First-principles data

formula, space group, system, functional, remark, result
Ir(cyclo[C(CH2)CHCHCHCH]) adsorbed on Ir(111), -, -, RPBE//rev-vdW-DF2, the same calculation in rev-vdW-DF2 missed its lab check, formation energy referenced to solid Ir and gas-phase CH4 and H2 7.58 eV
β-Si3N4(0001) with Si-H and NH surface densities of 6.0 and 6.0 nm⁻², -, "reaction Si-H* + aniline → Si-NHPh* + H2, 1.50 nm² supercell, gas pressure 10 Pa", transition-state theory on r²SCAN+rVV10, this method missed its lab check on sticking probabilities, "log10 of the net turnover frequency in s⁻¹ at 150 °C, neglecting competing reactions -20.2; log10 of the net turnover frequency in s⁻¹ at 250 °C, neglecting competing reactions -16.5; log10 of the net turnover frequency in s⁻¹ at 350 °C, neglecting competing reactions -13.9; log10 of the net turnover frequency in s⁻¹ at 450 °C, neglecting competing reactions -12.0"
"free-standing α-Al2O3 in the corundum structure (R-3c, (11-20) slab, thickness = 6 cation layers)", -, "reference cell for hkl: 4.8 × 4.8 × 13.0 Å, adsorbate loading per face: 1 H2O per 36 Å²", r²SCAN+rVV10, not checked against measurements, "vertical distance from cation layer 1 to cation layer 2, counted from the surface and averaged over the upper and lower faces 2.365 Å; vertical distance from cation layer 2 to cation layer 3, counted from the surface and averaged over the upper and lower faces 2.375 Å; vertical distance from cation layer 3 to cation layer 4, counted from the surface and averaged over the upper and lower faces 2.376 Å"
amorphous In-Ga-Zn oxide (In:Ga:Zn = 5:1:3), -, "O atom (bonded to 2 In and 2 Zn; 3.36 Å from the defect) at an O vacancy (charge +2; the missing O was bonded to 2 In and 2 Zn; nearest metals Zn at 2.3 Å, In at 2.6 Å, Zn at 2.8 Å, In at 2.8 Å and Ga at 3.1 Å)", r²SCAN, "not checked against measurements; a learned potential made the glass; includes a lasting rearrangement of the glass; without the cell's charged background, about 0.2 eV higher per unit of positive charge; with the core hole its sign may differ", O 1s BE shift (initial state only) vs. mean O BE of the defect-free film 0.53 eV; defect-induced initial-state shift in the O 1s binding energy of the same atom 0.20 eV
silicon-doped wurtzite AlN (6.25% of the cation sites) with 2.08% compensating cation vacancies, -, "σ = 0, monodomain, single SQS configuration, Al44Si3N48", HSE, not checked against measurements, elastic stiffness constant C11 396 GPa; elastic stiffness constant C12 136 GPa; elastic stiffness constant C13 106 GPa; elastic stiffness constant C33 370 GPa; elastic stiffness constant C44 119 GPa
"loss of one O atom from adsorbed CH2C(O)N to the Cu(111) surface, leaving CH2CN* and O*", -, -, optB88-vdW//rev-vdW-DF2, the same calculation in rev-vdW-DF2 missed its lab check, activation energy from the adsorbed reactant 0.81 eV
otherwise hydrogen-covered 4H-SiC(11-20), -, "reaction SiH2Cl2(g) → SiHCl2* + H* (dissociative adsorption; SiHCl2 goes to the C atom and H to the Si atom) at two bonded surface atoms (bare Si and bare C), cell cross-section 1.07 nm² parallel to the surface", HSE06-D3(BJ)//r²SCAN+rVV10, not checked against measurements, "adsorption energy before reaction (negative if bound) -0.68 eV; reaction energy ΔE, separated reactants → product -2.78 eV"
the 180° domain wall on (11-20) in wurtzite Al0.667Ga0.333N, -, "the armchair inversion boundary, one random arrangement of 240 sites", PBEsol on r²SCAN+rVV10 geometries, not checked against measurements, "domain-wall energy 321 mJ/m²; mean Eb for domain wall motion by one step, wall kept flat 293 mJ/m²"
monoclinic HfO2, P21/c, "vacancy of O, charge 0, on the O site with 4 Hf at 2.14 to 2.25 Å", r²SCAN, "such values missed their lab check, which had only other elements; the frozen core may make Hf's shifts 10 to 20% too large", "hafnium 4f initial-state core-level shift (CLS) in binding energy with respect to the pristine crystal, for the one atom with the lower value among 2 inequivalent types 2.1 Å from the center of the defect -0.28 eV; initial-state chemical shift of the hafnium 4f binding energy, referenced to the perfect lattice, for the atom with the higher value of 2 distinct kinds lying 2.1 Å from the centre of the defect -0.11 eV; hafnium 4f initial-state core-level shift (CLS) in binding energy with respect to the pristine crystal, for the one atom with the lower value among 2 inequivalent types 2.2 Å from the center of the defect -0.30 eV; initial-state chemical shift of the hafnium 4f binding energy, referenced to the perfect lattice, for the atom with the higher value of 2 distinct kinds lying 2.2 Å from the centre of the defect -0.11 eV"
gaseous Nb(NtBu)Cl3⁺, -, "doublet, cation of: (tert-butylimido)trichloroniobium", ωB97X-D3(BJ), -, largest Cl–Nb–N bond angle 107 deg
"OH-terminated α-cristobalite SiO2(101), 4.9 single SiOH/nm²", -, "reaction O-Si(nPr)Cl2* + H → O-SiCl2* + C3H8 (ligand's removal by a hydrogen atom; following O-H* + Si(nPr)Cl3 → O-Si(nPr)Cl2* + HCl; the grafted Si is bonded to one O of the surface), cell cross-section 1.63 nm² parallel to the surface", ωB97M-V//r²SCAN+rVV10 with a CCSD(T) cluster correction, not checked against measurements, "adsorption energy before reaction (negative if bound) 0.09 eV; reaction energy from separated reactants to separated products -0.29 eV; reaction energy from separated reactants to adsorbed products, before desorption -0.53 eV; energy cost of desorbing the gaseous product from the surface 0.24 eV"
single Ta atom on freestanding 1H-MoS2 monolayer with an S divacancy formed by removing the top and bottom S atoms of one column, -, -, r²SCAN+rVV10, this method missed its lab check, "Eb at the lowest-energy site, relative to the free atom (positive = bound) 6.48 eV; saddle-point energy for passing through, measured from the free-atom limit -2.89 eV; energy change on moving one Ta atom from the bulk to its most stable site 1.83 eV; energy relative to bulk Ta at the transition state for passing through 5.41 eV; most favourable site energy, adatom on the perfect sheet taken as zero -3.36 eV; energy relative to an adatom on the pristine sheet at the transition state for passing through 0.23 eV"
Sn_B–V_N complex in free-standing monolayer h-BN, -, -, r²SCAN+rVV10+SOC, such values missed their lab check, (+/0) thermodynamic transition level above the valence band edge -0.07 eV; CTL (+1/0) w.r.t. vacuum -6.11 eV; (0/-) thermodynamic transition level above the valence band edge 4.05 eV; CTL (0/-1) w.r.t. vacuum -1.99 eV
one Ru atom adsorbed on freestanding graphene with an SW defect, -, -, rev-vdW-DF2 on r²SCAN+rVV10 geometries, the same calculation in r2SCAN+rVV10 missed its lab check, "Eb at the lowest-energy site, relative to the free atom (positive = bound) 2.85 eV; saddle-point energy for passing through, measured from the free-atom limit 0.10 eV; most favourable site energy, adatom on the perfect sheet taken as zero -1.02 eV; energy relative to an adatom on the pristine sheet at the transition state for passing through 1.93 eV"
aqueous-phase conversion of [WO3(H3SiO4)]⁻ to [WO3(H2SiO4)]²⁻ with release of H⁺, -, "ligand, in any protonation state: silicate", PBE0-D3(BJ)/SMD//B3LYP-D4 with no outer waters and a literature proton hydration energy, the same calculation in ωB97M-V/SMD missed its lab check; the method's mean absolute error on like measurements is 4.1 log units, "dissociation constant (pKa, 25 °C) 15.8"
O at an interstitial site in a-InGaZnO4, -, "at a site where it rests at charge 0 as a peroxide ion, with O bonded to Ga at 1.85 Å, In at 2.28 Å, In at 2.29 Å, and O bonded to Zn at 1.96 Å, In at 2.22 Å, Fermi level at the conduction band minimum, against ½O2", HSE, "a learned potential made the glass; not checked against measurements, and a related check on crystals missed; a single hole may be bound too weakly; one site in one model", formation energy of the defect in the -1 charge state 0.71 eV
diamond cubic elemental silicon, Fd-3m, "Al-vacancy complex, total magnetic moment 2 μB for q = -1 and 1 μB for q = -2", HSE, the spin is unsure; it has rearranged away from the named sites; such values missed their lab check, "relaxation energy in charge state -1, from the equilibrium geometry of charge state -2 0.06 eV; electron–phonon coupling strength (Huang–Rhys factor) in charge state -1, from the geometry of charge state -2 4.8; accepting-mode phonon energy ħΩ for charge state -1, along the -1/-2 configuration coordinate 13 meV; relaxation energy in charge state -2, from the equilibrium geometry of charge state -1 0.12 eV; electron–phonon coupling strength (Huang–Rhys factor) in charge state -2, from the geometry of charge state -1 6.1; accepting-mode phonon energy ħΩ for charge state -2, along the -1/-2 configuration coordinate 20 meV"
cleavage of the In–P bond by HBr in water for the InCl2(H2O)-PH2 cluster model of InP, -, "reactants plus 3 explicit H2O, preformed etchant complex conc. 1 M, incoming group attaches to the metal first", LC-ωPBE-D3(BJ)/SMD//B3LYP-D4, this method missed its lab check; includes the metal's uptake of water; the metal may hold too few waters, G(product complex) − G(separated reactants) at 25 °C -33.1 kJ mol⁻¹
"Ru(0001), with a quarter layer of O in hcp hollows (2×2)", -, "C atom (bonded to 2 H, C and Ru) of intact adsorbed RuCpEt(CO)2, coverage 0.99 per nm²", r²SCAN+rVV10, "at best metastable, as a reacted form is lower", minimum C–H bond length 1.08 Å; d_max(C–H) 1.09 Å; C–C bond length 1.51 Å; r(C-Ru) 2.22 Å; vertical offset Δz from the highest non-H atom of the pre-adsorption surface 2.6 Å
rock-salt HfN, Fm-3m, r2SCAN structure, HSE06 + Boltzmann transport with a constant mean free path, the same calculation in r2SCAN missed its lab check, "295 K ordinary Hall coeff. (low field, − for electrons, + for holes) -1.18 ×10⁻¹⁰ m³/C"
C, Fd-3m, "Sn on C's site, charge 0, atom: C with 3 C at 1.50 Å and 1 Sn at 1.88 Å, 1.9 Å from the defect", PBEsol ΔSCF on r²SCAN geometries, such values missed their lab check, C 1s core-level binding energy shift from the defect-free crystal -1.40 eV
the gas-phase dissociation RuMeF3 → RuF3 + CH3, -, -, CCSD(T)//ωB97X-D3(BJ), not checked against measurements; a ground state's spin is unsure, bond dissociation energy at 0 K 2.09 eV
formation of TiBr3 and HBr from TiBr4 and a free H atom via gas-phase abstraction, -, -, r²SCAN-D4//ωB97X-D3(BJ), the same calculation in ωB97M-V missed its lab check on activation energies, "ΔH‡ (298 K, doublet path, vs. separated reactants) -3.4 kJ mol⁻¹"
the gas-phase dissociation SnCl2 → SnCl + Cl, -, -, PBE0-D3(BJ)//ωB97X-D3(BJ), not checked against measurements, bond dissociation energy at 0 K 3.92 eV
anatase TiO2 with 2 In for Ti and 1 O vacancy in 12 formula units, -, "lowest arrangement found, stress-free, space group P1", r²SCAN+rVV10, not checked against measurements, min. lattice const. 3.768 Å; second-longest lattice constant 3.851 Å; longest lattice parameter 9.972 Å; volume per formula unit 36.18 Å3; maximum ionic displacement relative to the ideal sites 0.62 Å
amorphous InGaO_x (In/Ga = 2/1), -, "In atom (neighbours O at 2.05, 2.12, 2.15 and 2.24 Å; nearest metal Ga at 3.06 Å; 1.89 Å from the defect) with the most spin in its sphere at an O vacancy (charge +1; the missing O was bonded to 4 In; nearest metals In at 1.9 Å, In at 2.1 Å, In at 2.3 Å, In at 2.5 Å and Ga at 3.4 Å)", r²SCAN, not checked against measurements; a learned potential made the glass; it may ionize in a larger cell; this method's Ga and In couplings were 30 to 70% too small in two measured radicals; the isotropic part lacks core polarization; this form is never the stable one in HSE06, ¹¹⁵In isotropic hyperfine coupling constant 1480 MHz; smallest-magnitude eigenvalue of the In-115 hyperfine matrix 1447 MHz; principal hyperfine parameter Aii of ¹¹⁵In (second largest in magnitude) 1448 MHz; ¹¹⁵In hyperfine coupling tensor principal component (largest in magnitude) 1544 MHz
gaseous ZrF4(PMe3), -, name: tetrafluoro(trimethylphosphine)zirconium, ωB97M-V without VV10//ωB97X-D3(BJ), not checked against measurements, average static electronic dipole polarizability 14.9 Å3
the gas-phase dissociative electron attachment e⁻ + GeHMe2 → GeMe2 + H⁻, -, -, CCSD(T)//ωB97X-D3(BJ), not checked against measurements; a structure keeps a stray imaginary mode, thermochemical onset at 0 K 1.57 eV
the gas-phase dissociative electron attachment e⁻ + BBr2(SH) → BBr(SH)⁻ + Br, -, -, r²SCAN-D4//ωB97X-D3(BJ), not checked against measurements, thermochemical onset at 0 K 3.09 eV
Si-terminated tetragonal MoSi2(112) with one Mo atom 5.0 Å below the surface replaced by Ag, -, -, rev-vdW-DF2, this method missed its lab check on pure metals, energy to replace one molybdenum atom with silver using the elemental solids as reservoirs 3.59 eV
gas-phase ligand exchange Pt(MeCp)(CH3)3 + Si2H6 → PtH(MeCp)(CH3)2 + CH3SiH2SiH3, -, -, r²SCAN-D4//ωB97X-D3(BJ), not checked against measurements, ΔHr(T = 298 K) -52.5 kJ mol⁻¹
gaseous 1-dimethylamino-2-methyl-2-propanol (Hdmamp), -, "C atom (bonded to O and 3 C), single molecule in vacuum", r²SCAN+rVV10, -, r(C-O) 1.43 Å; d_min(C–C) 1.52 Å; C-C bond length (max) 1.54 Å